Computed values

At the RPBE//rev-vdW-DF2 level, CHOH on Ir(211) with 1.6 hfac nm⁻² preadsorbed (1.82 nm² cell, hfac: hexafluoroacetylacetonate) (remark: the same calculation in rev-vdW-DF2 missed its lab check on clean surfaces; the clean surface's cell may differ in width) shows a change in E$_{ads}$ with respect to the pristine surface (positive = less strongly bound) of -0.02 eV.

At the optB88-vdW//rev-vdW-DF2 level, CH3 adsorbed on Mo(321) precovered with 3.0 (CH3)3CN per nm² (1.67 nm² cell) (remark: the same calculation in rev-vdW-DF2 missed its lab check on clean surfaces; the layer has a lower arrangement that the search missed; the search may have missed a lower arrangement of the layer; the clean surface was searched harder than the layer; the clean surface's cell may differ in width) shows a change in E$_{ads}$ with respect to the pristine surface (positive = less strongly bound) of 0.11 eV.

At the optB88-vdW//rev-vdW-DF2 level, C$_2$H$_5$/Ru(0001) precovered with dmpd at a density of 1.3 nm⁻² (1.59 nm² cell, dmpd: 2,4-dimethylpentadienyl) (remark: the same calculation in rev-vdW-DF2 missed its lab check on clean surfaces; the clean surface's cell may differ in width) shows a change in E$_{ads}$ with respect to the pristine surface (positive = less strongly bound) of 0.15 eV.